- monoclinic hafnia in P2₁/c, Lu–Lu defect pair (Lu_Hf–Lu_Hf), N↑ − N↓ equivalent to 0 μB at q = 0 and 1 μB at q = -1, higher-lying local minimum at q = -1: DD-r²SCAN (remark: one charge is never the lowest (negative U); from an extrapolated curve; such values missed their lab check) structural relaxation energy of the q = 0 state from the atomic positions of the q = -1 state 2.86 eV
- alpha-aluminum oxide, C atom occupying an Al lattice site (C_Al), net magnetization 1 μB (q = 0), 0 μB (q = -1): DFT (r2SCAN) (remark: it has rearranged away from the named sites; such values missed their lab check) structural relaxation energy of the q = 0 state from the atomic positions of the q = -1 state 2.68 eV, Huang–Rhys factor S for relaxation in charge state 0 from the geometry of charge state -1 47, effective phonon energy ħΩ in charge state 0, along the 0/-1 configuration coordinate 53 meV, structural relaxation energy of the q = -1 state from the atomic positions of the q = 0 state 2.65 eV, Huang–Rhys factor S for relaxation in charge state -1 from the geometry of charge state 0 36, effective phonon energy ħΩ in charge state -1, along the 0/-1 configuration coordinate 70 meV
- baddeleyite (zirconium dioxide), C atom occupying an O lattice site (C_O), O site surrounded by 3 Zr atoms averaging 2.09 Å away, m_tot(q = +3) = 1 μB, m_tot(q = +2) = 2 μB: DFT (r2SCAN) (remark: it has rearranged away from the named sites; one charge is never the lowest (negative U); the spin is unsure; such values missed their lab check) structural relaxation energy of the q = +3 state from the atomic positions of the q = +2 state 1.89 eV